Computed values

slab model of the monoclinic ZrO₂ (100) surface (P21/c, free-standing, 6 cation layers), 2 HCl adsorbed on each surface per 28 Å² cell | r2SCAN+rVV10 (remark: not checked against measurements; rough) | triplet energy relative to the singlet: 4.4 eV
free-standing (001)-oriented anatase TiO₂ film (I41/amd, 6 cation layers thick), 2 by 2 cell, top and bottom faces each with 2 × (peroxidic O added) per 57 Å² cell | r2SCAN+rVV10 (remark: not checked against measurements; rough) | triplet energy relative to the singlet: 2.3 eV
(001) slab in vacuum with 6 cation layers cleaved from bulk θ-Al₂O₃ (space group C2/m), indexed on a 11.8 × 2.9 × 5.6 Å cell, 2×1 cell, with 1 × (O added as a peroxide) on each face per 34 Å² cell | r2SCAN+rVV10 (remark: not checked against measurements; rough) | triplet energy relative to the singlet: 3.7 eV
slab model of the monoclinic HfO₂ (100) surface (P21/c, free-standing, 6 cation layers), surface excess of 1 O per 27 Å² on each side, as peroxo species | r2SCAN+rVV10 (remark: not checked against measurements; rough) | triplet energy relative to the singlet: 3.3 eV
free-standing Hf₀.₅Zr₀.₅O₂ slab (parent phase: polar orthorhombic Pca21, orientation: (101), cation layers: 8), polar axis c, Hf and Zr in alternate planes, with 1 × (O replaced by N on the positive face and O replaced by F on the negative face) per 37 Å² cell | r2SCAN+rVV10 (remark: not checked against measurements; rough) | triplet energy relative to the singlet: 4.4 eV
wurtzite AlN (0001) slab model (space group P63mc, 6 cation layers, no substrate), 2×2 supercell, 2 OH⁻ adsorbed on the positive surface and as many H⁺ on the negative surface per 33 Å² cell | r2SCAN+rVV10 (remark: not checked against measurements; unsure, as the film's gap is nearly or fully closed in r2SCAN+rVV10; rough) | triplet energy relative to the singlet: 3.2 eV
wurtzite GaN (101̄0) slab model (space group P63mc, 6 cation layers, no substrate), -2% in-plane biaxial strain, unpassivated | r2SCAN+rVV10 (remark: not checked against measurements; rough) | triplet energy relative to the singlet: 3.2 eV
free-standing SnO₂(101) thin film (rutile, P42/mnm, 5 cation layers), unpassivated | r2SCAN+rVV10 (remark: not checked against measurements; rough) | triplet energy relative to the singlet: 2.6 eV
(110)-cut slab of B1-ZnO (Fm-3m) with 3 cationic layers and vacuum on both sides, unpassivated | r2SCAN+rVV10 (remark: not checked against measurements; unsure, as the film's gap is nearly or fully closed in r2SCAN+rVV10; only metastable; rough) | triplet energy relative to the singlet: 2.2 eV
(110)-cut slab of B1-MgO (Fm-3m) with 10 cationic layers and vacuum on both sides, 2 by 2 cell, top and bottom faces each with 2 × (peroxidic O added) per 50 Å² cell | r2SCAN+rVV10 (remark: not checked against measurements; rough) | triplet energy relative to the singlet: 3.7 eV